{"formula": "the gas-phase reaction La(NHMe)3 → LaH(NHMe)2 + HN=CH2", "xc": "ωB97M(2)//PBE0-D3(BJ)", "remark": "not checked against measurements; the saddle lies below the separated products", "enthalpy of activation at 298 K (one step) [kJ/mol]": 124.4}
{"formula": "gas-phase protolysis Ru(C2H5)Cp(CO)2 + H2O2 → Ru(OOH)Cp(CO)2 + C2H6", "xc": "r2SCAN-D4//ωB97X-D3(BJ)", "remark": "the same calculation in ωB97M-V missed its lab check on activation energies", "activation enthalpy at 298 K relative to the separated reactants on the singlet surface [kJ/mol]": 161.8}
{"formula": "gas-phase reaction Al(acac)Cl2 → Al(CH3)Cl2 + CH3C(O)CHCO", "case": "acac: acetylacetonate", "xc": "CCSD(T)//PBE0-D3(BJ)", "remark": "the same calculation in ωB97M-V missed its lab check on main-group barriers; the saddle lies below the separated products; a bond opens before this saddle, over an unknown barrier", "activation enthalpy at 298 K (one step) [kJ/mol]": 289.5}
{"formula": "gas-phase reaction Si(nPr)(OMe)3 → SiH(nPr)(OMe)2 + HCHO", "xc": "ωB97M-V//PBE0-D3(BJ)", "remark": "not checked against measurements", "enthalpy of activation at 298 K (one step) [kJ/mol]": 300.8, "one-step activation free energy at 298 K and 1 bar [kJ/mol]": 309, "one-step activation free energy at 500 K and 1 bar [kJ/mol]": 312, "one-step activation free energy at 700 K and 1 bar [kJ/mol]": 314}
{"formula": "homogeneous gas reaction in which Pt(CH2CHCH2)2 and Zn(C2H5)2 swap ligands to yield Pt(CH2CHCH2)(C2H5) and Zn(CH2CHCH2)(C2H5)", "xc": "r2SCAN-D4//ωB97X-D3(BJ)", "remark": "not checked against measurements; the saddle lies below the separated products", "activation enthalpy at 298 K relative to the separated reactants on the singlet surface [kJ/mol]": 26.7}
{"formula": "the gas-phase reaction SiF2(CH3)2 → SiF2CH2 + CH4", "xc": "RPBE//PBE0-D3(BJ)", "remark": "the same calculation in ωB97M-V missed its lab check on main-group barriers", "activation enthalpy at 298 K (one step) [kJ/mol]": 355.4}
{"formula": "gas-phase reaction BiMe3 + HF → BiMe2F + CH4", "xc": "ωB97M-V//PBE0-D3(BJ)", "remark": "not checked against measurements; the barrier from the reactants' complex may be much higher", "single-step enthalpy barrier at 298 K from separated reactants [kJ/mol]": 95.3, "ΔG‡ (298 K, 1 bar), one step, relative to separated reactants [kJ/mol]": 135, "ΔG‡ (500 K, 1 bar), one step, relative to separated reactants [kJ/mol]": 162, "ΔG‡ (700 K, 1 bar), one step, relative to separated reactants [kJ/mol]": 188}
{"formula": "the gas-phase reaction BiH2(NHMe) → BiH3 + HN=CH2", "xc": "ωB97M-V//PBE0-D3(BJ)", "remark": "not checked against measurements", "enthalpy of activation at 298 K (one step) [kJ/mol]": 283.4, "one-step activation free energy at 298 K and 1 bar [kJ/mol]": 285, "one-step activation free energy at 500 K and 1 bar [kJ/mol]": 286, "one-step activation free energy at 700 K and 1 bar [kJ/mol]": 286}
{"formula": "gas-phase reaction SiH(NMe2)3 + H2O → Si(NMe2)3(OH) + H2", "xc": "CCSD(T)//PBE0-D3(BJ)", "remark": "not checked against measurements; the barrier from the reactants' complex may be much higher", "single-step enthalpy barrier at 298 K from separated reactants [kJ/mol]": 149.1}
{"formula": "the gas-phase reaction Si(CH3)3(N(C(CH3)(NCH3))(CH3)) → CH3NC(CH3)NCH2 + SiH(CH3)3", "xc": "r2SCAN+rVV10//PBE0-D3(BJ)", "remark": "the same calculation in ωB97M-V missed its lab check on main-group barriers", "activation enthalpy at 298 K (one step) [kJ/mol]": 290.0}
{"formula": "gas-phase reaction Co(MeCp)(C2H4)2 + H2 → CoH(C2H4)2 + MeCpH", "xc": "PBE0-D3(BJ)", "remark": "not checked against measurements; the products need a change of spin; a lower saddle may have been missed; oxidative addition wasn't searched", "single-step enthalpy barrier at 298 K from separated reactants [kJ/mol]": 186.1, "S(TS) − ΣS(separated reactants) at 298 K and 1 bar, one step [J/(mol K)]": -90}
{"formula": "the gas-phase reaction V(OMe)4 + H2O → V(OH)(OMe)3 + MeOH", "xc": "ωB97M(2)//PBE0-D3(BJ)", "remark": "not checked against measurements; the barrier from the reactants' complex may be much higher", "single-step enthalpy barrier at 298 K from separated reactants [kJ/mol]": 15.6}
{"formula": "the gas-phase reaction MoO2(Me-amd)2 + NH3 → MoO2(NH2)(Me-amd) + HMe-amd", "case": "Me-amd: N,N'-dimethylacetamidinato", "xc": "r2SCAN-D4//PBE0-D3(BJ)", "remark": "not checked against measurements; the saddle lies below the separated products; the barrier from the reactants' complex may be much higher", "single-step enthalpy barrier at 298 K from separated reactants [kJ/mol]": 8.4}
{"formula": "gas-phase reaction Ru(MeCp)(dmpd) + H2 → Ru(dmpd)H + MeCpH", "case": "dmpd: 2,4-dimethylpentadienyl", "xc": "CCSD(T)//PBE0-D3(BJ)", "remark": "not checked against measurements; the saddle lies below the separated products; oxidative addition wasn't searched", "single-step enthalpy barrier at 298 K from separated reactants [kJ/mol]": 190.8}
{"formula": "homogeneous gas reaction in which MoO2I2 and Si2H6 swap ligands to yield MoH(O)2I and SiH3SiH2I", "xc": "r2SCAN-D4//ωB97X-D3(BJ)", "remark": "not checked against measurements", "activation enthalpy at 298 K relative to the separated reactants on the singlet surface [kJ/mol]": 111.9}
{"formula": "gas-phase oxidative addition RhCp + CH3OH → RhH(CH3O)Cp", "xc": "r2SCAN-D4//ωB97X-D3(BJ)", "remark": "the same calculation in ωB97M-V missed its lab check on activation energies", "activation enthalpy at 298 K relative to the separated reactants on the triplet surface [kJ/mol]": -17.9}
{"formula": "gas-phase abstraction pathway from CuI + CH3 to Cu + CH3I", "xc": "PBE0-D3(BJ)//ωB97X-D3(BJ)", "remark": "the same calculation in ωB97M-V missed its lab check on activation energies; the saddle lies below the separated products", "activation enthalpy ΔH‡ at 298 K for the doublet pathway from isolated reactants [kJ/mol]": 7.1}
{"formula": "gas-phase reaction Se(OEt)2 + H2O → Se(OH)(OEt) + EtOH", "xc": "ωB97M-V//PBE0-D3(BJ)", "remark": "not checked against measurements; the barrier from the reactants' complex may be much higher", "single-step enthalpy barrier at 298 K from separated reactants [kJ/mol]": 119.3, "ΔG‡ (298 K, 1 bar), one step, relative to separated reactants [kJ/mol]": 166, "ΔG‡ (500 K, 1 bar), one step, relative to separated reactants [kJ/mol]": 198, "ΔG‡ (700 K, 1 bar), one step, relative to separated reactants [kJ/mol]": 229}
{"formula": "the gas-phase reaction WCl5 + SiF(OH)(OSiH3)2 → W(OSiF(OSiH3)2)Cl4 + HCl", "case": "second reactant: a molecular model of a silanol beside a fluoride; surface modeled: silica", "xc": "PBE0-D3(BJ)//ωB97X-D3(BJ)", "remark": "not checked against measurements; strong spin-orbit coupling is left out", "activation enthalpy ΔH‡ at 298 K for the doublet pathway from isolated reactants [kJ/mol]": -14.5}
{"formula": "gas-phase reaction SiMe3(NHEt) → SiMe3(NH2) + C2H4", "xc": "ωB97M(2)//PBE0-D3(BJ)", "remark": "not checked against measurements", "enthalpy of activation at 298 K (one step) [kJ/mol]": 287.1}
{"formula": "gas-phase reaction Ta(CH3)3Cl2 → Ta(CH2)(CH3)Cl2 + CH4", "xc": "ωB97M(2)//PBE0-D3(BJ)", "remark": "the same calculation in ωB97M-V missed its lab check on main-group barriers", "activation enthalpy at 298 K (one step) [kJ/mol]": 156.5}
{"formula": "gas-phase reaction Zn(NiPr2)2 → Zn(NHiPr)(NiPr2) + propene", "xc": "ωB97M-V//PBE0-D3(BJ)", "remark": "not checked against measurements", "enthalpy of activation at 298 K (one step) [kJ/mol]": 257.6, "one-step activation free energy at 298 K and 1 bar [kJ/mol]": 256, "one-step activation free energy at 500 K and 1 bar [kJ/mol]": 255, "one-step activation free energy at 700 K and 1 bar [kJ/mol]": 253}
{"formula": "the gas-phase reaction AlCl2(NEtMe) → AlHCl2 + MeN=CHMe", "xc": "ωB97M(2)//PBE0-D3(BJ)", "remark": "not checked against measurements; the saddle lies below the separated products", "enthalpy of activation at 298 K (one step) [kJ/mol]": 147.3}
{"formula": "gas-phase reaction Sb(OiPr)3 → Sb(OH)(OiPr)2 + propene", "xc": "r2SCAN-D4//PBE0-D3(BJ)", "remark": "not checked against measurements", "enthalpy of activation at 298 K (one step) [kJ/mol]": 219.6}